Within r²SCAN, Mg4CuO5 (space group I4/mmm) is found to have a calculated Eg of 0.0 eV. Within r²SCAN, Ca3Al8ZrO16 (space group Cm) (no spin) is found to have a calculated Eg of 0.0 eV.